First-principles data

According to HISS, an O vacancy with added 2 F near the interface of amorphous SiO2 on amorphous InGaZnO4 (model 2) (1.8 Å into the amorphous SiO2 from interface 2) (remark: one site in one model; not checked against measurements) has a binding energy (positive if bound) relative to 2 free F atoms (charge 0 before and after) of 9.94 eV, a binding energy (positive if bound) relative to 2 free F atoms (Fermi level at the VBM of amorphous InGaZnO4) of 3.10 eV, a binding energy (positive if bound) relative to 2 free F atoms (Fermi level at mid-gap of amorphous InGaZnO4) of 6.65 eV and a binding energy (positive if bound) relative to 2 free F atoms (Fermi level at the CBM of amorphous InGaZnO4) of 9.94 eV.